## aluminum gallium magnesium oxide AlGaMgO4 (No. 160)
GGA-PBE results
computed band gap: 2.77 eV